DFT results

gaseous Nb(CF3)Cl4 (name: tetrachloro(trifluoromethyl)niobium) was studied in ωB97M-V//ωB97X-D3(BJ), where its Cl 3p weight in the hole orbital created by vertical ionization equals 34 %, its F 2p weight in the hole orbital created by vertical ionization equals 24 %, its C 2p weight in the hole orbital created by vertical ionization equals 16 %, its Nb 4d weight in the hole orbital created by vertical ionization equals 14 %, its C 2s weight in the hole orbital created by vertical ionization equals 8 % and its root-mean-square (RMS) radius of the orbital from which the electron is removed in vertical ionization equals 2.1 Å.